Simulation summary

the gas-phase dissociative ionization e⁻ + nPrNH2 → CH3CH2CHNH2⁺ + H + 2 e⁻ (parent molecule: propylamine) was studied in r2SCAN-D4//ωB97X-D3(BJ), where its thermodynamic threshold (T = 0 K) equals 9.30 eV. scission of surface-bound Rh(CH<sub>3</sub>)F<sub>5</sub> into surface-bound RhF<sub>5</sub> and CH<sub>3</sub> on Rh(111) was studied in harmonic transition-state theory on r2SCAN+rVV10//rev-vdW-DF2 (remark: the same calculation in rev-vdW-DF2 missed its lab check on barriers; may be too high, as its change with spin is borrowed; a much lower path may exist; the slab's lower magnetic state isn't used), where its log10 k<sub>b</sub> (s⁻¹ per site, unit coverages) at 300 °C equals -6.0. Within r2SCAN, heavily doped β-Ga<sub>2</sub>O<sub>3</sub> (C2/m) in which Si occupies 2.5% of the Ga positions (N_Si = 9.5×10²⁰ cm⁻³) (periodic neutral impurity centers, 4 O in the first coordination shell, pristine r2SCAN lattice vectors, non-SOC calculation) (remark: not checked against measurements) is found to have a band velocity at the Fermi surface normalized to the undoped band's (corrected for the dopant array's band folding) of 0.99, a Bloch character of the unfolded band at the Fermi energy of 99 %, a Si character of the band at the Fermi surface of 0.5 % and a fraction of the band on the replaced host atom prior to doping, at the Fermi surface of 1.2 %. Within ωB97M-V/SMD//B3LYP-D4 with 12 explicit outer waters, aqueous [Nb(C4H4O6)(OH)3(H2O)] (octahedral, singlet, ligand bound by 1 alcohol O and 1 carboxyl O, protonated at alcohol O and carboxyl O; ligand, in any protonation state: L-tartrate) is found to have a net IAO charge on the outer-sphere waters of 0.28 e. The reaction SiH2Cl2(g) → SiH2Cl* + Cl* (dissociative adsorption) at two neighbouring top atoms (bare Si and bare Si) on otherwise H-covered 4H-SiC(0001) (0.98 nm² cell) was studied in HSE06-D3(BJ)//r2SCAN+rVV10 (remark: not checked against measurements; its electronic state is in doubt), where its adsorption energy before reaction (negative if bound) equals -0.45 eV and its reaction energy from separated reactants to product equals -3.48 eV. Within HSE06 on r2SCAN geometries, an O atom (bonded to 2 In and 2 Ga; 3.79 Å from the defect) at interstitial H (charge -1; as a hydroxyl; nearest metals Ga at 2.4 Å, Zn at 2.7 Å, In at 2.7 Å, Ga at 2.9 Å and Ga at 3.0 Å) in amorphous InGaZnO4 (remark: such values missed their lab check; a learned potential made the glass; metals trap two of the electrons, and in HSE06 such forms are almost never as stable as charge +1; includes a lasting rearrangement of the glass) is found to have a ¹⁷O quadrupolar coupling constant C_Q of 2.97 MHz. the gas-phase ligand exchange SiH3N(CH3)2 + Zn(C2H5)2 → SiH3CH2CH3 + Zn(N(CH3)2)(C2H5) was studied in ωB97X-D3(BJ), where its S(products) − S(reactants) at 298 K and 1 bar equals 3.0 J/(mol K) and its ΔZPE of reaction equals -0.5 kJ/mol. Within HISS, the N vacancy in β-silicon nitride (3-fold Si-coordinated N site, mean distance 1.73 Å, total magnetic moment 1 μB for q = +2 and 0 μB for q = +1) (remark: one charge is never the lowest (negative U); such values missed their lab check) is found to have an emission linewidth at 0 K for electron capture by the +2 charge state of 0.64 eV. Tetrakis(dimethylamido)hafnium adsorbed on a full inhibitor layer of diethyl sulfide (bound by Et2S → C2H5S* + C2H5*; 2.5 per nm²) on bare Ru(0001) (1.57 nm² cell) was studied in r2SCAN+rVV10 (remark: not checked against measurements), where its adsorption energy of the intact molecule, negative when bound equals -0.89 eV. Within HSE06 (partly with r2SCAN force constants) + T-matrix, interstitial C in diamond cubic silicon (Fd-3m) (+1 charge state with 1 unpaired e⁻) (remark: not checked against measurements; leaves out scattering by the defect's spin or reorientation; from a small supercell, whose images affect the defect strongly) is found to have a ν<sub>res</sub> for phonon scattering of 2.5 THz. a neutral He atom interacting with a neutral N atom in vacuum (pair energy minus the sum of the isolated-atom energies, lowest state found) was studied in scalar-relativistic ωB97M-V (remark: not checked against measurements), where its interaction potential at an internuclear distance of 0.6 Å equals 21.51 eV, its interaction potential at an internuclear distance of 0.7 Å equals 12.12 eV, its interaction potential at an internuclear distance of 0.8 Å equals 7.606 eV, its interaction potential at an internuclear distance of 0.9 Å equals 5.420 eV, its interaction potential at an internuclear distance of 1 Å equals 4.316 eV and its interaction potential at an internuclear distance of 1.1 Å equals 3.715 eV. An O atom (bonded to 3 Ga; 3.32 Å from the defect) at an O vacancy (charge 0; the missing O was bonded to 3 Ga; nearest metals Ga at 1.6 Å, Ga at 1.6 Å, Ga at 2.4 Å, Ga at 3.2 Å and Zn at 3.4 Å) in amorphous In-Ga-Zn-O (In:Ga:Zn = 1:2:1) was studied in r2SCAN (remark: such values missed their lab check; a learned potential made the glass), where its ¹⁷O quadrupolar coupling constant C_Q equals 6.04 MHz and its EFG asymmetry parameter η equals 0.08. An O atom (bonded to 4 In; 3.99 Å from the defect) at an O vacancy (charge +2; the missing O was bonded to 3 In and 1 Zn; nearest metals Zn at 2.1 Å, In at 2.2 Å, In at 2.8 Å, In at 2.9 Å and Ga at 3.1 Å) in amorphous In-Ga-Zn-O (In:Ga:Zn = 2:1:1) was studied in HSE06 on r2SCAN geometries (remark: such values missed their lab check; a learned potential made the glass; includes a lasting rearrangement of the glass), where its ¹⁷O quadrupolar coupling constant C_Q equals -1.36 MHz. Within transition-state theory on HSE06-D3(BJ)//r2SCAN+rVV10 (no better than guessing on published processes), the initial uptake of PH3 with no inhibitor on Si(110), with one H on each top Si atom versus amorphous SiO2 with 4.1 OH per nm² (10 Pa precursor partial pressure) (remark: r2SCAN+rVV10 missed its lab check on sticking probabilities; first steps on ideal surfaces, not a film's selectivity; one patch of a glass that a learned potential made; the limits are for a further step that takes 1 s or no time; the slab has a lower form; this approach missed its lab check on selectivity) is found to have a lower limit of log10 of the uptake rate on H-terminated Si(110) over that on SiO2 (400 °C) of 0.0, a lower limit of log10 of the uptake rate on H-terminated Si(110) over that on SiO2 (500 °C) of 0.0, a lower limit of log10 of the uptake rate on H-terminated Si(110) over that on SiO2 (600 °C) of 0.1, a upper limit of log10 of the uptake rate on H-terminated Si(110) over that on SiO2 (400 °C) of 6.2, a upper limit of log10 of the uptake rate on H-terminated Si(110) over that on SiO2 (500 °C) of 6.6 and a upper limit of log10 of the uptake rate on H-terminated Si(110) over that on SiO2 (600 °C) of 6.0. Within r2SCAN, Si on the O site in ordered Hf<sub>0.5</sub>Zr<sub>0.5</sub>O<sub>2</sub> (P2<sub>1</sub>) (ordered alloy, substitution at a 2a site surrounded by 2 zirconium, 1 hafnium and 1 oxygen atoms, on average 2.21 Å away) is found to have a net atomic charge of Si from Bader analysis, defect charge state +6 of 3.32 e, a net atomic charge of Si from Bader analysis, defect charge state +2 of 0.76 e, a net atomic charge of Si from Bader analysis, defect charge state +1 of 0.46 e, a net atomic charge of Si from Bader analysis, defect charge state 0 of -0.21 e and a net atomic charge of Si from Bader analysis, defect charge state -2 of -1.16 e. Within ωB97M(2)//PBE0-D3(BJ), the gas-phase reaction Nb(iBu)F4 → NbF4 + iBu (remark: not checked against measurements) is found to have a bond-breaking enthalpy at 298 K of 228.5 kJ/mol. Within r2SCAN+rVV10, SiF4 adsorbed on chlorinated rutile TiO2(110), with 2.6 terminal Cl and 2.6 bridging Cl per nm² (coverage 0.87 per nm², intact) (remark: at best metastable, as a reacted form is lower in r2SCAN+rVV10) is found to have a distortion energy of the surface on adsorption of 0.04 eV, a distortion energy of the adsorbate, E<sub>dist</sub>,ads of 0.03 eV, an adsorbate-surface interaction energy E<sub>int</sub> at the adsorbed geometry of -0.83 eV, a nonlocal vdW term of the adsorption energy of -0.35 eV, an adsorption ΔZPE of 0.03 eV and a top harmonic vibrational wavenumber of the adsorbate of 1059 cm-1. Within transition-state theory with Eckart tunneling on PW6B95-D3(BJ)//ωB97X-D3(BJ), the gas-phase reaction Hf(CH3O)3Cp + Si(OH)(NH2)3 → Hf(OSi(NH2)3)(CH3O)3 + CpH (second reactant: a molecular model of a silanol on nitride; surface modeled: silicon nitride) (remark: not checked against measurements; another of the model's groups binds in the highest saddle, which may lie too low) is found to have a base-10 logarithm of the limiting high-pressure rate constant k<sub>∞</sub> in cm³ molecule⁻¹ s⁻¹ at 100 °C of -19.2, a base-10 logarithm of the limiting high-pressure rate constant k<sub>∞</sub> in cm³ molecule⁻¹ s⁻¹ at 200 °C of -18.9, a base-10 logarithm of the limiting high-pressure rate constant k<sub>∞</sub> in cm³ molecule⁻¹ s⁻¹ at 300 °C of -18.6 and a base-10 logarithm of the limiting high-pressure rate constant k<sub>∞</sub> in cm³ molecule⁻¹ s⁻¹ at 400 °C of -18.3. The reaction Hf-O + H2O → Hf-OH + H-O of one molecule with one Hf-O bond in HfAl<sub>2</sub>O<sub>5</sub> glass (one site picked for a low TS, d(Hf–O) = 2.07 Å, CN(attacked Hf) = 7 O, CN(leaving O) = 2 Al + 1 Hf, angles to the bond at O = 103°, 104°) was studied in PBE0-D3(BJ) on r2SCAN+rVV10 geometries (remark: not checked against measurements; a learned potential made the glass; other bonds change too; the search is unsure in glasses with a metal; includes a lasting rearrangement of the glass), where its energy of the unreacted molecule adjacent to the bond vs. the isolated molecule and guest-free glass equals -0.45 eV. Within r2SCAN-D4//ωB97X-D3(BJ), gas-phase negative ion formation via e⁻ + GeHFCl → GeFCl⁻ + H (remark: not checked against measurements) is found to have a thermodynamic threshold (T = 0 K) of 0.07 eV. the reaction InF<sub>2</sub>(g) → InF(g) + F(g) was studied in CCSD(T)//ωB97X-D3(BJ) (remark: not checked against measurements), where its BDE at 0 K equals 2.50 eV. Within ωB97X-D3(BJ), gaseous Al2Cl6⁺ (doublet, cation of: aluminium trichloride dimer) is found to have a zero-point vibrational energy of 0.300 eV, a harmonic wavenumber of the lowest-frequency vibration of 15 cm-1 and a highest harmonic frequency ω<sub>max</sub> of 696 cm-1. Within HSE06+D3(BJ), an O vacancy near the interface of amorphous HfO2 on monolayer MoS2 (1.1 Å into the amorphous HfO2 from interface 1, at a site bonded to 2 Hf, Fermi level at the VBM of monolayer MoS2, against O2 molecules) (remark: one site in one model; the defect moves or rebonds away from this site; a lower structure may be missing; not checked against measurements) is found to have an E^f (q = +2) of -0.86 eV. the gas-phase reaction SiBr2(CH3)2 → SiBr(CH2)(CH3) + HBr was studied in transition-state theory on r2SCAN-D4//PBE0-D3(BJ) with Lindemann falloff (remark: the same calculation in ωB97M-V missed its lab check on main-group rates; the saddle lies below the separated products), where its log₁₀ of the unimolecular rate constant k<sub>uni</sub> (s⁻¹) at 300 °C in 100 Pa of N<sub>2</sub> equals -12.6.